## Cd-doped 4H-SiC (P6₃mc, 1.56% of C sites substituted, 7.6×10²⁰ cm⁻³), r2SCAN cell dimensions of the dopant-free crystal, periodic neutral dopants, h site 4-fold coordinated by Si, local point group 3m, spin-orbit effects excluded
HSE06 on r²SCAN geometries results
remark: not checked against measurements
computed mean energy of the lowest minority-spin impurity band in the gap (above the valence band edge): 1.92 eV
computed bottom of the lowest minority-spin impurity band in the gap (above the valence band edge): 1.83 eV
computed top of the lowest minority-spin impurity band in the gap (above the valence band edge): 1.93 eV
filling of the lowest minority-spin impurity band in the gap: 100 %
share on Cd of the lowest minority-spin impurity band in the gap: 28 %
share on Cd's neighbors of the lowest minority-spin impurity band in the gap: 30 %